First-principles data

At the HSE06 on r2SCAN geometries level, an O atom (bonded to 2 Ga and 1 Zn; 3.77 Å from the defect) at interstitial H (charge -1; as H on metal; nearest metals Ga at 1.6 Å, Ga at 2.3 Å, Ga at 2.5 Å, Ga at 2.7 Å and Ga at 3.0 Å) in amorphous multicomponent oxide with In, Ga and Zn cations in a mole ratio of 2:3:1 (remark: such values missed their lab check; a learned potential made the glass; usually not the lowest form at this charge) shows a quadrupole coupling C_Q of ¹⁷O of 6.21 MHz.